DFT results

## ordered Hf0.5Zr0.5O2 (Pc), complex of an oxygen monovacancy and silicon substituting for hafnium, at an O site coordinated by 2 Hf and 1 Zr (mean distance 2.11 Å), magnetic moment 0 μB in charge state +2 and 1 μB in charge state +1
DD-r²SCAN results
remark: one charge is never the lowest (negative U)
ΔQ (+2/+1): 3.68 amu^½ Å
maximum ionic displacement between the +2 and +1 charge states: 0.27 Å

## monoclinic Ga2O3, complex of hydrogen at an interstitial site and a gallium monovacancy, Ga site with O coordination number 4 and average bond distance 1.84 Å, supercell moment 2 μB for charge +2, 1 μB for charge +1
DD-r²SCAN results
remark: the same atoms are lower as another defect
ΔQ (+2/+1): 7.05 amu^½ Å
maximum ionic displacement between the +2 and +1 charge states: 0.70 Å

## 4H-SiC, complex of hydrogen at an interstitial site and vanadium substituting for silicon, Si(k) site, total magnetization 1 μ_B (q = +1) and 2 μ_B (q = 0)
r2SCAN results
ΔQ (+1/0): 1.91 amu^½ Å
maximum ionic displacement between the +1 and 0 charge states: 0.29 Å

## interstitial H near the interface of SiO2 on the polar faces of Al0.25Ga0.75N, 1.0 Å into the amorphous SiO2 from interface 1, the metal face, (0001), of Al0.25Ga0.75N against SiO2, bonded to 1 O at charge +1, bonded to 1 Ga at charge -1
HSE06 results
remark: one site in one model; a metastable level; the H stays a proton, with its electrons on the stack's own atoms; this method missed its lab check; includes rebonding
ΔQ (0/-1): 4.7 amu^½ Å